DFT results

In4AlBi2Sb3 [P1] was studied in DFT-PBEsol, where its excess enthalpy over a mechanical mixture of I-4 In4AlSb5 and I-4 In4AlBi5 equals 1.601 meV/atom.